Crystal, Space group, Case, Theory, Remark, Result
CoPdNi2Si4, Pm, "Pt substituting for Ni (6-fold site), 25% Pt", r2SCAN meta-GGA, -, "near-Fermi-level density of states (DOS, window half-width ≈ 0.4 eV) 0.268 states/eV per atom"
BaFeAl₃, No. 221, "Al_{Fe} (q = 0) defect, 35 atoms per supercell", GGA-PBEsol, -, "near-Fermi-level density of states (DOS, window half-width ≈ 0.4 eV) 0.338 states/eV per atom"
MgPtPdAu, No. 47, "Pb_{Mg} defect, 1 in every 8 substituted", HISS, -, "near-Fermi-level density of states (DOS, window half-width ≈ 0.4 eV) 0.284 states/eV per atom"
B11 TiAu, -, "Ga_{Ti} defect, 1 in every 16 substituted", r2SCAN meta-GGA, -, "near-Fermi-level density of states (DOS, window half-width ≈ 0.4 eV) 0.571 states/eV per atom"
Ta3WCo8, P3m1, "neutral Ta vacancy (next to 12 Co and 4 Ta), 36-atom cell", r2SCAN meta-GGA, -, "near-Fermi-level density of states (DOS, window half-width ≈ 0.4 eV) 1.053 states/eV per atom; spin polarization P close to the Fermi level -26.89 %; total spin moment per cell 37.34 μ_B; maximum local spin moment 1.705 μ_B"
ScHfPd₆, No. 123, "Ni_{Pd} defect (next to 4 Hf and 8 Pd), 1 in every 24 substituted", SG4, "doubtful: the average over energy may be far from the value at the Fermi level itself, and can even change the other way", "near-Fermi-level density of states (DOS, window half-width ≈ 0.4 eV) 0.437 states/eV per atom"
Zr3CAs, Cmcm, "P substituting for As, 1 in 6", r2SCAN+SOC, -, "near-Fermi-level density of states (DOS, window half-width ≈ 0.4 eV) 0.400 states/eV per atom"
BaMgAg₂In₂, No. 164, "Pb_{In} defect, 12.5% Pb doping", MS-PBEl, -, "near-Fermi-level density of states (DOS, window half-width ≈ 0.4 eV) 0.474 states/eV per atom"